DFT results

Compound, Symmetry, Functional, "Calculated excess of the least direct gap over the band gap, by the optimally tuned hybrid [eV]"
BiScO4, P2/c, "an optimally tuned hybrid (PBE-based, with a spin-orbit correction)", 0.03